Q: What does DFT-LDA give for Ge₃Si₂C (No. 156) ((101̄0) biaxial strain, ε = +1%)?
A: The lowest zone-centre optic mode frequency (negative when imaginary) is 75.39 1/cm.

Q: What does GGA-PBEsol give for ordered InP₀.₂₅As₀.₂₅Sb₀.₅ (No. 82)?
A: The lowest zone-centre optic mode frequency (negative when imaginary) is 43.33 1/cm, the direction-averaged lattice contribution to the thermal conductivity at 300 K is 10.71 W/m-K, the κph(300 K) perpendicular to the c axis is 10.80 W/m-K, the lattice thermal conductivity κL along c at 300 K is 10.51 W/m-K and the average κL at 300 K (isotopically pure) is 10.73 W/m-K.

Task: estimate the WC result for zinc telluride (No. 181) ((112̄0) biaxial strain, ε = -1.2%).
Answer: lowest zone-centre optic mode frequency (negative when imaginary) 23.54 1/cm

Q: What does PET-OMat-S (machine-learned potential) give for CaPtPb2O6 (Cmmm) (at 5 GPa)?
A: The lowest zone-centre optic mode frequency (negative when imaginary) is 71.56 1/cm.

Q: What does GGA-PBEsol give for BeCsAs (No. 12)?
A: The lowest zone-centre optic mode frequency (negative when imaginary) is 37.63 1/cm, the mean electronic dielectric constant ε∞ is 6.361 and the orientationally averaged refractive index in the long-wavelength limit is 2.522.

Task: estimate the HSE result for magnesium hexafluorotitanate (No. 148).
Answer: lowest zone-centre optic mode frequency (negative when imaginary) 28.07 1/cm

Q: What does GGA-PBEsol give for rock-salt cadmium oxide ((001) biaxial strain, ε = +1.2%)?
A: The lowest zone-centre optic mode frequency (negative when imaginary) is 225.2 1/cm.

Q: What does rVV10 give for 2H-tungsten ditelluride ((0001) biaxial strain, ε = +2.4%)?
A: The lowest zone-centre optic mode frequency (negative when imaginary) is 20.48 1/cm.

Task: estimate the GGA-PBEsol result for HgAg₂GeS₂Se₂ (No. 42).
Answer: lowest zone-centre optic mode frequency (negative when imaginary) 16.27 1/cm

Task: estimate the r²SCAN result for Na₂KP (No. 59) ((001) biaxial strain, ε = +0.75%).
Answer: lowest zone-centre optic mode frequency (negative when imaginary) 52.38 1/cm

Q: What does HSE give for Pt₂NaS₃ (No. 166) (using the NaPt₂Se₃ cell parameters)?
A: The lowest zone-centre optic mode frequency (negative when imaginary) is 12.86 1/cm.

Task: estimate the SevenNet-l3i5 (machine-learned potential) result for InCrBi₂O₆ (No. 146).
Answer: lowest zone-centre optic mode frequency (negative when imaginary) 78.12 1/cm

Task: estimate the HSE06+D3(BJ) result for GaIn₅Se₃S₃ (No. 156) ((0001) biaxial strain, ε = +2.25%).
Answer: lowest zone-centre optic mode frequency (negative when imaginary) 19.88 1/cm

Q: What does GGA-PBEsol give for PdNaCsH₂ (No. 160)?
A: The lowest zone-centre optic mode frequency (negative when imaginary) is 37.63 1/cm.

Task: estimate the DFT-LDA result for Co2Sn3Pb (Fmm2).
Answer: lowest zone-centre optic mode frequency (negative when imaginary) 91.47 1/cm

Q: What does PET-MAD-S 1.6 (machine-learned potential) give for MoNbVP₃ (No. 146)?
A: The lowest zone-centre optic mode frequency (negative when imaginary) is 200.8 1/cm.